formula, symmetry, case, theory, result
GaSbSe, Cm, at p = 2 GPa, r2SCAN+rVV10, longest distance from Se to its first shell of neighbours 2.469 Å; change in volume -6.578 %
Cd2K2STeSe, Cm, "biaxial ε_∥ = +0.75%, (001) plane", HSE06, longest distance from Se to its first shell of neighbours 2.749 Å; strain normal to the (001) plane -0.661 %
Cu3AsS2Se2, Fmm2, +1.6% biaxial strain in the (100) plane, r²SCAN, longest distance from Se to its first shell of neighbours 2.441 Å; strain normal to the (100) plane -1.292 %
ordered Hg0.5Zn0.5Se0.125S0.125Te0.75, P1, -, r²SCAN, longest distance from Se to its first shell of neighbours 2.716 Å
Se3Te2, Cc, "biaxial ε_∥ = +1.2%, (001) plane", rev-vdW-DF2, longest distance from Se to its first shell of neighbours 2.641 Å; strain normal to the (001) plane -0.388 %
Cr2NbSe5S, Cm, -0.5% axial strain in the [010] direction, rev-vdW-DF2, longest distance from Se to its first shell of neighbours 2.611 Å; mean transverse strain 0.122 %
HfSnSe2Te2, Pm, -2% biaxial strain in the (001) plane, r2SCAN+D3(BJ), longest distance from Se to its first shell of neighbours 2.828 Å; strain normal to the (001) plane 1.510 %
ZrTiSe3Te, Cm, at 3 GPa, r2SCAN+rVV10, longest distance from Se to its first shell of neighbours 2.659 Å; change in volume -7.422 %